First-principles data

Nb2VAu9 (P-3m1) by TM (remark: doubtful: a missing or small moment may come from starting with too little spin, or none) -> D(E) averaged from about 0.4 eV below to about 0.4 eV above EF 1.457 states/eV per atom, spin polarisation near the Fermi level 9.79 %, largest local spin magnetic moment μ_spin 2.559 Bohr magnetons
YAuSTe (R-3m) by PBEsol -> mean atomic volume 24.5 Å3/atom
Sr2Pt3Sn (R-3m) by WC -> calculated VBM–CBM gap 0.00 eV
AlSiP (R3m) by r2SCAN -> formation enthalpy -0.44 eV/atom